Calculated properties

Within LDA, hcp La [P63/mmc] (+3% biaxial strain in the (0001) plane) is found to have an average electron speed at the Fermi level of 3.690 10⁵ m/s and an average in-plane normal stress (+ tensile, − compressive) of 1.129 GPa. IrPd [R-3m] (biaxial ε∥ = +2.4%, (0001) plane) was studied in PBEsol, where its average electron speed at the Fermi level equals 4.077 10⁵ m/s, its strain energy per atom equals 27.28 meV atom⁻¹ and its average in-plane normal stress (+ tensile, − compressive) equals 12.06 GPa. Within PBEsol, NiCoRu [I4mm] (same cell size and shape as FeCoNi) is found to have an average electron speed at the Fermi level of 3.090 10⁵ m/s, a spin polarization ratio near the Fermi energy of -1.71 %, an intraband plasma frequency ωp (isotropic average) of 6.654 eV, a ħω_p,ab of 7.148 eV, an intraband plasma frequency ωp (E ∥ c) of 5.537 eV and a (ρλ)_avg over directions of 4.570 10⁻¹⁶ Ω m². Mn2SSe [P-6m2] (at 10 GPa) was studied in PBEsol, where its average electron speed at the Fermi level equals 2.418 10⁵ m/s and its largest atomic spin magnetic moment equals 2.354 μ_B.